First-principles data

Ba6SrI14 (R-3)
functional: r²SCAN
density: 4.49 g/cm3
energy above the lowest-energy combination of other phases: 18 meV per atom
cohesive energy of the solid: 3.56 eV per atom

Cu2GaAl3P2Se4 (C2)
functional: r²SCAN+rVV10
density: 4.31 g/cm3
energy above the lowest-energy combination of other phases: 22 meV per atom
cohesive energy of the solid: 4.05 eV per atom

Li2LaFe4As4 (I4/mmm)
functional: r²SCAN
density: 5.93 g/cm3
energy above the lowest-energy combination of other phases: 23 meV per atom
cohesive energy of the solid: 3.98 eV per atom
density of states at the Fermi energy: 0.19 per eV per atom

ZnGa2Te4 (I-42m)
functional: r²SCAN+rVV10
density: 5.67 g/cm3
energy above the lowest-energy combination of other phases: 7 meV per atom
cohesive energy of the solid: 2.98 eV per atom
measured: ZnGa2Te4 (I-4): density = 5.5 g/cm³

YCrNbO7 (R-3)
functional: r²SCAN+rVV10
density: 4.46 g/cm3
energy above the lowest-energy combination of other phases: 83 meV per atom
cohesive energy of the solid: 6.21 eV per atom

KAsN2 (I-42d)
functional: r²SCAN
density: 4.08 g/cm3
cohesive energy of the solid: 3.35 eV per atom

NiCu2GaP4 (Pmn21)
functional: r²SCAN+rVV10
density: 5.22 g/cm3
cohesive energy of the solid: 3.94 eV per atom
density of states at the Fermi energy: 0.263 per eV per atom

CaZrO3 (Cmcm)
functional: r²SCAN
density: 4.71 g/cm3
cohesive energy of the solid: 6.80 eV per atom
measured: CaZrO3 (perovskite type, Pnma): density = 4.621 g/cm³ (X-ray cell volume)

Zn2OS (P21)
functional: r²SCAN+rVV10
density: 4.74 g/cm3
energy above the lowest-energy combination of other phases: 45 meV per atom
cohesive energy of the solid: 3.60 eV per atom

CuSiF6·4H2O (P21/c)
functional: r²SCAN+U+rVV10
density: 2.75 g/cm3
energy above the lowest-energy combination of other phases: -22 meV per atom
measured: density = 2.56 g/cm³ (monoclinic, 298 K)

Ni2ZrRuCl12 (P312)
functional: r²SCAN+U+rVV10
density: 3.28 g/cm3
energy above the lowest-energy combination of other phases: 7 meV per atom

Pd2O(SO4) (I-42d)
functional: r²SCAN+rVV10
density: 5.60 g/cm3
energy above the lowest-energy combination of other phases: 36 meV per atom
cohesive energy of the solid: 4.22 eV per atom

YNi2 (Cmcm)
functional: r²SCAN
density: 7.17 g/cm3
energy above the lowest-energy combination of other phases: 40 meV per atom
cohesive energy of the solid: 4.81 eV per atom
density of states at the Fermi energy: 0.58 per eV per atom

Fe4SnSe3S2 (P-1)
functional: r²SCAN+rVV10
density: 4.91 g/cm3
energy above the lowest-energy combination of other phases: 23 meV per atom
cohesive energy of the solid: 4.18 eV per atom

Ti5O8 (R3)
functional: r²SCAN+U
density: 4.20 g/cm3
energy above the lowest-energy combination of other phases: 26 meV per atom

CuCrTiO4 (C2/m)
functional: r²SCAN+U
density: 4.17 g/cm3
energy above the lowest-energy combination of other phases: 79 meV per atom

ZrNb5C5 (C2/m)
functional: r²SCAN
density: 7.47 g/cm3
energy above the lowest-energy combination of other phases: 49 meV per atom
cohesive energy of the solid: 7.61 eV per atom
density of states at the Fermi energy: 0.33 per eV per atom

LiMn4C3 (P4/mmm)
functional: r²SCAN
density: 4.94 g/cm3
energy above the lowest-energy combination of other phases: 289 meV per atom
cohesive energy of the solid: 4.46 eV per atom
density of states at the Fermi energy: 0.25 per eV per atom

CoGaB (Pmma)
functional: r²SCAN
density: 6.90 g/cm3
energy above the lowest-energy combination of other phases: 73 meV per atom
cohesive energy of the solid: 4.72 eV per atom
density of states at the Fermi energy: 0.32 per eV per atom

Y2In3N5 (R3m)
functional: r²SCAN
density: 6.32 g/cm3
energy above the lowest-energy combination of other phases: 221 meV per atom
cohesive energy of the solid: 4.56 eV per atom
density of states at the Fermi energy: 0.01 per eV per atom

Ca3CSe (C2/m), no spin
functional: r²SCAN
density: 2.45 g/cm3
cohesive energy of the solid: 4.23 eV per atom
density of states at the Fermi energy: 0.441 per eV per atom

CaIn3Ge4 (I-4m2)
functional: r²SCAN
density: 5.12 g/cm3
energy above the lowest-energy combination of other phases: 165 meV per atom
cohesive energy of the solid: 3.16 eV per atom
density of states at the Fermi energy: 0.43 per eV per atom

NaCrTiO4 (Pnma)
functional: r²SCAN+U
density: 4.33 g/cm3
energy above the lowest-energy combination of other phases: -11 meV per atom

ScMo(BO3)2 (R-3)
functional: r²SCAN
density: 4.28 g/cm3
cohesive energy of the solid: 6.62 eV per atom

Ni3(PO4)2 (P21/c)
functional: r²SCAN
density: 3.97 g/cm3
energy above the lowest-energy combination of other phases: 28 meV per atom
cohesive energy of the solid: 5.21 eV per atom

CaAs (P-62m)
functional: r²SCAN+rVV10
density: 3.67 g/cm3
energy above the lowest-energy combination of other phases: -35 meV per atom
cohesive energy of the solid: 3.93 eV per atom

MnAlGe2 (Cmcm)
functional: r²SCAN
density: 6.19 g/cm3
energy above the lowest-energy combination of other phases: 219 meV per atom
cohesive energy of the solid: 3.59 eV per atom
density of states at the Fermi energy: 0.25 per eV per atom

Ag2InAs (Pmm2), no spin
functional: r²SCAN+rVV10
density: 7.44 g/cm3
cohesive energy of the solid: 3.11 eV per atom
density of states at the Fermi energy: 0.218 per eV per atom

Hf4Fe7Co (P-3m1)
functional: r²SCAN
density: 11.14 g/cm3
energy above the lowest-energy combination of other phases: 18 meV per atom
cohesive energy of the solid: 5.49 eV per atom
density of states at the Fermi energy: 0.55 per eV per atom

Ni4Pt3 (R-3m)
functional: r²SCAN
density: 14.94 g/cm3
energy above the lowest-energy combination of other phases: 54 meV per atom
cohesive energy of the solid: 5.16 eV per atom
density of states at the Fermi energy: 0.88 per eV per atom

CdGa6GeAs8 (Imm2)
functional: r²SCAN
density: 5.32 g/cm3
energy above the lowest-energy combination of other phases: 39 meV per atom
cohesive energy of the solid: 3.15 eV per atom
density of states at the Fermi energy: 0.02 per eV per atom

RuO3 (R-3c)
functional: r²SCAN+rVV10
density: 5.78 g/cm3
energy above the lowest-energy combination of other phases: 135 meV per atom
cohesive energy of the solid: 4.62 eV per atom
density of states at the Fermi energy: 0.41 per eV per atom